First-principles data

According to DFT-PBEsol, titanium dioxide (TiO2) (P6422) (-1% (0001) biaxial strain) has a strain normal to the (0001) plane of 1.319 %.

At the DFT-PBEsol level, ScInN2 (R-3m) (+1% biaxial strain in the (0001) plane) shows a strain normal to the (0001) plane of -0.531 %.

According to DFT-PBEsol, sodium bismuth sulfide (NaBiS2) (R-3m) (+1.6% (0001) biaxial strain) has a strain normal to the (0001) plane of -1.403 %.

At the DFT-PBEsol level, Bi2RuFeO6 (R3) (-3.6% (0001) biaxial strain) shows a strain normal to the (0001) plane of 7.058 %.

At the DFT-PBE level, Ti3C2Si (P63/mmc) (-1.5% biaxial strain in the (0001) plane) shows a strain normal to the (0001) plane of 0.840 %.

At the DFT-r2SCAN level, wurtzite boron phosphide (-1% (0001) biaxial strain) shows a strain normal to the (0001) plane of 0.086 %.

According to DFT-PBE, Ni3SO6 (R3) (+1.5% (0001) biaxial strain) (remark: not the ground state) has a strain normal to the (0001) plane of -0.748 %.

According to DFT-PBEsol, InAl3O6 (R3) (-1.2% (0001) biaxial strain) has a strain normal to the (0001) plane of 0.773 %.

At the DFT-PBE level, alpha-silicon nitride (-1% (0001) biaxial strain) shows a strain normal to the (0001) plane of 0.552 %.

At the rev-vdW-DF2 level, rhombohedral chromium tribromide (-1% (0001) biaxial strain) shows a strain normal to the (0001) plane of 0.489 %.

At the DFT-r2SCAN level, LiNbS3 (R3c) (-4.5% (0001) biaxial strain) shows a strain normal to the (0001) plane of 3.547 %.

At the DFT-r2SCAN level, HgZn2S3 (P3m1) (+1% (0001) biaxial strain) shows a strain normal to the (0001) plane of -0.668 %.

At the DFT-PBEsol level, zinc telluride (ZnTe) (P6422) (+1.5% (0001) biaxial strain) shows a strain normal to the (0001) plane of -1.289 %.

At the PBE+D3(BJ) level, vanadium diselenide (VSe2) (P-3m1) (+0.75% (0001) biaxial strain) shows a strain normal to the (0001) plane of -0.573 %.

According to DFT-PBEsol, AlGaO3 (R-3) (+3% (0001) biaxial strain) has a strain normal to the (0001) plane of -1.809 %.

At the DFT-PBE level, ZrTiN2 (R-3m) (-3.6% (0001) biaxial strain) shows a strain normal to the (0001) plane of 2.986 %.